Computed values

When a complex of the H interstitial and Se-site O in 2H-WSe$_2$ (2H polytype, at the measured lattice, charge 0, C3v symmetry) is calculated with HSE06, the bond length r(O–H) at the defect centre (72-site cell, one-point Brillouin-zone sampling) is 0.984 Å.